Simulation summary

DFT (r2SCAN) gives tetragonal Mg2Ir2Al (space group P4/mbm) an Ir 5d projected DOS at the Fermi level (states/eV per Ir atom) of 0.17 and an Al 3p projected DOS at the Fermi level (states/eV per Al atom) of 0.15.
DFT (r2SCAN) gives cubic CaYAgGe (space group F-43m) a Ca 3d projected DOS at the Fermi level (states/eV per Ca atom) of 0.32, an Y 4d projected DOS at the Fermi level (states/eV per Y atom) of 0.65, an Ag 4d projected DOS at the Fermi level (states/eV per Ag atom) of 0.020, a Ge 4s projected DOS at the Fermi level (states/eV per Ge atom) of 0.027 and a Ge 4p projected DOS at the Fermi level (states/eV per Ge atom) of 0.11.
DFT (r2SCAN) gives tetragonal V4GaSn (space group P4/mmm) a V 3d projected DOS at the Fermi level (states/eV per V atom) of 1.08, a Ga 4s projected DOS at the Fermi level (states/eV per Ga atom) of 0.020, a Ga 4p projected DOS at the Fermi level (states/eV per Ga atom) of 0.098, a Sn 5s projected DOS at the Fermi level (states/eV per Sn atom) of 0.046 and a Sn 5p projected DOS at the Fermi level (states/eV per Sn atom) of 0.087.
DFT (r2SCAN) predicts that hexagonal NdPtSb (space group P63mc) has a Nd 5d projected DOS at the Fermi level (states/eV per Nd atom) of 0.44, a Pt 5d projected DOS at the Fermi level (states/eV per Pt atom) of 0.082, a Sb 5s projected DOS at the Fermi level (states/eV per Sb atom) of 0.011 and a Sb 5p projected DOS at the Fermi level (states/eV per Sb atom) of 0.097.
DFT (r2SCAN) predicts that tetragonal La2ZrIrP2O2 (space group P-4m2) has a La 5d projected DOS at the Fermi level (states/eV per La atom) of 0.026, a La 4f projected DOS at the Fermi level (states/eV per La atom) of 0.013, a Zr 4d projected DOS at the Fermi level (states/eV per Zr atom) of 0.26, an Ir 5d projected DOS at the Fermi level (states/eV per Ir atom) of 0.67, a P 3p projected DOS at the Fermi level (states/eV per P atom) of 0.16 and an O 2p projected DOS at the Fermi level (states/eV per O atom) of 0.011.
DFT (r2SCAN) predicts that tetragonal PaCuPO (space group P4/nmm) has a Pa 6d projected DOS at the Fermi level (states/eV per Pa atom) of 0.13, a Pa 5f projected DOS at the Fermi level (states/eV per Pa atom) of 1.61, a Cu 3d projected DOS at the Fermi level (states/eV per Cu atom) of 0.036, a P 3p projected DOS at the Fermi level (states/eV per P atom) of 0.055 and an O 2p projected DOS at the Fermi level (states/eV per O atom) of 0.020.
DFT (r2SCAN) predicts that monoclinic La3Mg2Pd4 (space group C2/m) has a La 5d projected DOS at the Fermi level (states/eV per La atom) of 1.08, a La 4f projected DOS at the Fermi level (states/eV per La atom) of 0.083 and a Pd 4d projected DOS at the Fermi level (states/eV per Pd atom) of 0.14.
DFT (r2SCAN) gives tetragonal NaUPd6 (space group P4/mmm) a U 6d projected DOS at the Fermi level (states/eV per U atom) of 0.52, a U 5f projected DOS at the Fermi level (states/eV per U atom) of 1.61 and a Pd 4d projected DOS at the Fermi level (states/eV per Pd atom) of 0.30.
r2SCAN+rVV10 gives monoclinic Ba5LaTe6 (space group C2/m) a Ba 5d projected DOS at the Fermi level (states/eV per Ba atom) of 0.41, a La 5d projected DOS at the Fermi level (states/eV per La atom) of 0.73, a La 4f projected DOS at the Fermi level (states/eV per La atom) of 0.12, a Te 5s projected DOS at the Fermi level (states/eV per Te atom) of 0.001 and a Te 5p projected DOS at the Fermi level (states/eV per Te atom) of 0.028.
DFT (r2SCAN) gives monoclinic Ti5S8 (space group C2/m) a Ti 3d projected DOS at the Fermi level (states/eV per Ti atom) of 0.87 and a S 3p projected DOS at the Fermi level (states/eV per S atom) of 0.072.
DFT (r2SCAN) predicts that monoclinic Ag6GaAl5 (space group C2/m) has an Ag 4d projected DOS at the Fermi level (states/eV per Ag atom) of 0.058, a Ga 4s projected DOS at the Fermi level (states/eV per Ga atom) of 0.14, a Ga 4p projected DOS at the Fermi level (states/eV per Ga atom) of 0.29 and an Al 3p projected DOS at the Fermi level (states/eV per Al atom) of 0.28.
DFT (r2SCAN) predicts that Pt8Te (space group I4/mmm) has a Pt 5d projected DOS at the Fermi level (states/eV per Pt atom) of 0.98, a Te 5s projected DOS at the Fermi level (states/eV per Te atom) of 0.048 and a Te 5p projected DOS at the Fermi level (states/eV per Te atom) of 0.15.